- Co3CuSi4 in R3, (11-20) surface, no spin: r2SCAN γ_surf 1.4 J m-2
- Ca2Cd2P2Se in R-3m: HSE06 computed lowest direct bandgap 2.12 eV
- Hf6Hg4C5 in P-3m1: r2SCAN density 12.96 g cm⁻³, decomposition energy (negative if stable) 13 meV atom⁻¹, E_coh 5.98 eV/atom, total DOS at the Fermi energy 0.15 per eV per atom
- Mn2InN in P4/nmm: r2SCAN maximum local magnetic moment 3.44 Bohr magnetons, saturation magnetic polarisation Js 0.00 T, absolute spin polarisation at the Fermi level 0.00 %, energy change from FM to the most stable non-FM ordering -241 meV per magnetic atom
- Ti3WGe4Sb2Te2 in P4mm, (001) surface: r2SCAN γ_surf 0.3 J m-2
- Cs8Pb7SnO12 in P1: HSE06 computed band gap 3.0 eV
- ScAg3Hg2 in Amm2: r2SCAN total magnetic moment per atom 0.0 Bohr magnetons per atom
- Ca7Ge2S6 in R-3m, neutral sulfur vacancy (V_S), in the sulfur-rich limit: r2SCAN+rVV10 formation energy E_f 5.4 eV
- LaCoGe in P4/nmm: PBEsol density 7.55 g cm⁻³, total DOS at the Fermi energy 0.46 per eV per atom
- ordered In0.25Al0.75P in P63mc: r2SCAN atomic volume 22 Å³ per atom
- Hf5W3O19 in C2, (100) surface: r2SCAN Ead of NH3 on a metal(loid) cation -1.74 eV
- Ta2Si in I4/mcm: r2SCAN total magnetic moment per atom 0.0 Bohr magnetons per atom